First-principles data

We ran r²SCAN on tetragonal Hf2Pt9Zn (space group #123) and found that its electric field gradient Vzz at Hf is -1.15 ×10²¹ V/m², its abs(CQ) for Hf is 93.9 MHz and its max. NQR freq. (Hf) is 20.1 MHz.
We ran r²SCAN on W5Ir6Pt (space group Immm) and found that its electric field gradient Vzz at Pt is -4.66 ×10²¹ V/m² and its Pt quadrupolar asymmetry parameter ηQ is 0.23.